With r2SCAN+SOC, we obtain for HfTaW2C4 in Cmmm, #65 an enthalpy of formation of -0.35 eV atom⁻¹. Calculations on Ag2ZnSiSe2S2 in C2 with LDA yield an enthalpy of formation of -0.45 eV atom⁻¹. With LDA, we obtain for InAsS3Se in P1, #1 an enthalpy of formation of -0.25 eV atom⁻¹. Calculations on TaTiHf3NbSi4 in Pm with PBEsol yield an enthalpy of formation of -0.84 eV atom⁻¹. Calculations on HfRu2P2 in I4/mmm, #139 with WC yield an enthalpy of formation of -0.82 eV atom⁻¹. Calculations on Ga3Al4P6As in R3m with PET-MAD-S 1.6 (machine-learned potential) yield an enthalpy of formation of -0.63 eV atom⁻¹. With AM05, we obtain for KNa2N9 in C2/m, #12 an enthalpy of formation of -0.23 eV atom⁻¹. Calculations on La3YAl8 in P3m1 with OFR2 (remark: doubtful: it includes the strain energy of another functional's geometry) yield an enthalpy of formation of -0.52 eV atom⁻¹. With mBEEF, we obtain for CaCu4Tl in F-43m, #216 an enthalpy of formation of -0.13 eV atom⁻¹. With PET-OMat-S+D3(BJ) (machine-learned potential), we obtain for CsMgSb in P4/nmm, #129 an enthalpy of formation of -0.58 eV atom⁻¹. With r2SCAN, we obtain for Ta2Zr5 in I4/mmm an enthalpy of formation of 0.08 eV atom⁻¹. With SG4, we obtain for Sn5Si3 in Cm an enthalpy of formation of 0.13 eV atom⁻¹.